| Compound | System | Method | Remark | Transition-state energy (relative to the separated reactants) [eV] | Activation barrier (from the adsorbed state) [eV] | Reaction energy (from the separated reactants to the separated products) [eV] |
|---|---|---|---|---|---|---|
| amorphous SiO2 with 4.1 OH/nm² | reaction O-H* + MoO2Cl2 → O-MoO2Cl* + HCl at a full inhibitor layer of 1,2,4-triazole (bound by triazole + OH* → C2H2N3* + H2O; 3.4 per nm²), less one molecule per cell,, 1.45 nm² cell | ωB97M-V//r2SCAN+rVV10 | not checked against measurements; one patch of a glass that a learned potential made; the slab has a lower form | -0.13 | 1.02 | -0.01 |